DFT-r2SCAN gives tetragonal La2Ni4Ge3Sb (P4mm) a mean interband ε2 from 800 to 2500 nm of 19.
DFT-r2SCAN gives monoclinic Pd5Ag2Bi2 (C2/m) a mean interband ε2 from 800 to 2500 nm of 42.
DFT-r2SCAN gives orthorhombic BaNiAs2 (Fmm2) a mean interband ε2 from 800 to 2500 nm of 16.
DFT-r2SCAN predicts that monoclinic Ti3Nb2C4 (C2/m) has a mean interband ε2 from 800 to 2500 nm of 29.
DFT-r2SCAN gives monoclinic Sr2AlSi2 (C2/m) a mean interband ε2 from 800 to 2500 nm of 16.
DFT-r2SCAN gives tetragonal La2Pt4ZnAs3 (P-4m2) a mean interband ε2 from 800 to 2500 nm of 26.
DFT-r2SCAN predicts that HfPt2Ga2 (Pmmn) has a mean interband ε2 from 800 to 2500 nm of 30.
r²SCAN+rVV10 gives monoclinic La6Ge2PS3 (C2/m) a mean interband ε2 from 800 to 2500 nm of 8.0.